We ran r2SCANh on BaPbS4 (I4, no. 79) and found that its calculated minimum direct band gap is 2.42 eV, its density is 5.03 g/cm^3 and its formation energy with respect to competing phases is 51 meV/atom.
We ran HSE06+D3 on ordered Mg0.25Cd0.5Zn0.25Te (I-4, no. 82) and found that its cell volume per atom is 31.5 Å³/atom.
We ran r2SCAN on the (21-31) surface of Ni6Ge2B (P-62m) (no spin) and found that its surface energy γ is 1.92 J/m².
We ran r2SCAN+rVV10 on Ta4Bi (I4/mmm, no. 139) and found that its formation energy from the elements is 0.03 eV/atom.
When Sr2P2Se6 (P21/c, no. 14) is calculated with HSE06, the calculated minimum direct band gap is 3.23 eV, the calculated E_gap with SO coupling is 3.21 eV, the density is 4.29 g/cm^3 and the formation energy with respect to competing phases is -137 meV/atom.
When YRu2Zn20 (Fd-3m, no. 227) is calculated with r2SCAN, the G-modulus is 60 GPa and the modulus of elasticity is 150 GPa.
We ran HSE06 on lithium metahafnate (Li2HfO3) (C2/c, no. 15) and found that its calculated minimum direct band gap is 6.10 eV.
We ran r2SCAN on a (001)-oriented Sr7Sn23Sb2O32 surface (P1, no. 1) and found that its surface energy γ is 0.44 J/m².
When NiInO3 (Pnma, no. 62) is calculated with r2SCAN, the formation energy from the elements is -1.41 eV/atom.
When MoAl2 (Immm, no. 71) is calculated with r2SCAN, the cell volume per atom is 15.0 Å³/atom.
We ran r2SCAN on MgPt2Ga (I4/mmm, no. 139) and found that its magnetic moment per atom is 0.00 Bohr magnetons per atom.
We ran r2SCAN on Au3Zn (I4/mmm, no. 139) and found that its G-modulus is 30 GPa and its modulus of elasticity is 84 GPa.
We ran the study of doping limits (r2SCAN+rVV10, against HSE06's band edges) on molybdenum sulfoselenide (MoSeS) (P-6m2, no. 187) and found that its Fermi-level limit for hole doping, measured upward from the top of the valence band is -1.50 eV.
We ran r2SCAN on Fe3Co4Zn (Im-3m) and found that its G-modulus is 96 GPa and its modulus of elasticity is 247 GPa.
We ran PBEsol on a (112)-oriented La4Cu2Te3 surface (C2/m, no. 12) and found that its work function φ is 3.21 eV.
We ran rev-vdW-DF2 on Li2PtS2 (Cmc21, no. 36) and found that its formation energy from the elements is -0.95 eV/atom.
We ran PBEsol on Ti11Mo5N15 (P4mm) and found that its magnetic moment per atom is 0.00 Bohr magnetons per atom.
We ran r2SCAN on a (100)-oriented Cs4Ta3VN8 surface (P-4, no. 81) (remark: may be polar) and found that its surface energy γ is 1.41 J/m².
We ran r2SCAN+rVV10 on a (0001)-oriented Sc4O4(OH)2Se surface (R-3m, no. 166) and found that its ionisation potential from a semi-local functional is 1.62 eV and its semilocal EA is 0.21 eV.
We ran G0W0@r2SCAN (with r2SCAN's spin-orbit coupling added) on K5Bi4InSe2S8 (R-3m, no. 166) and found that its calculated E_g^dir (G0W0+SOC) is 1.72 eV and its calculated difference between the direct and fundamental band gaps (G0W0+SOC) is 0.02 eV.
When dialuminum trisulfide (Al2S3) (R-3c, no. 167) is calculated with a search for surface states (r2SCAN), the surface band gap (semilocal DFT) is 2.30 eV.
When interstitial H in MgZn3Te4 (P-43m) is calculated with r2SCAN+rVV10, against HSE06's band edges, the E_C − E_D is 1.30 eV, the acceptor transition level relative to the valence band maximum is 1.07 eV, the min(E_T − E_V, E_C − E_T) for the deepest defect level is 1.07 eV and the E_f(H_i⁺, E_F = E_VBM) is 1.05 eV.
We ran DD-r2SCANH with spin-orbit coupling on 3R-copper aluminum dioxide and found that its energy by which the lowest direct gap exceeds the band gap with the DD-r2SCANH functional is 0.49 eV.
We ran PBEsol on a (311)-oriented Ru2ZnSn surface (Fm-3m, no. 225) and found that its work function φ is 4.41 eV.
When Ag2Zr(SeO3)2F2 (Cmce, no. 64) is calculated with HSE06, the formation energy from the elements is -1.58 eV/atom.
When VP2O7 (I212121, no. 24) is calculated with r2SCAN+U, the calculated minimum direct band gap is 2.58 eV.
When LuHf2B6 (R-3m, no. 166) is calculated with r2SCAN, the magnetic moment per atom is 0.00 Bohr magnetons per atom.
We ran r2SCAN on a (110)-oriented ordered Ga0.25Al0.75As surface (P-43m, no. 215) (remark: on (110), N next to Al and Ga, H to As) and found that its r2SCAN final-state (FS) energy of NH3 split into neighbouring adsorbates is -2.71 eV.
We ran HSE06 on RbInGa2F8 (Pmmn, no. 59) and found that its calculated minimum direct band gap is 4.31 eV and its calculated E_gap with SO coupling is 4.31 eV.
We ran PBEsol on a (10-1)-oriented Pt4Ge2SiB surface (P21, no. 4) and found that its work function φ is 4.86 eV.
We ran r2SCAN on the (0001) surface of ScInAl2O6 (R3) (remark: may be polar) and found that its surface energy γ is 1.84 J/m².
When Sc3Hf2B4N3 (P3m1, no. 156) is calculated with r2SCAN, the G-modulus is 200 GPa and the modulus of elasticity is 465 GPa.